Computed values

TiMg [Cmme, no. 67] by PBEsol → volume per atom 19.0 Å3/atom